Rb$_3$Cu$_2$NiBr$_8$ (space group P2$_1$/m, monoclinic)
functional: r2SCAN+U+rVV10
distance between the nearest copper and bromine atoms: 2.29 angstrom
distance between the nearest nickel and bromine atoms: 2.52 angstrom
distance between the nearest rubidium and bromine atoms: 3.28 angstrom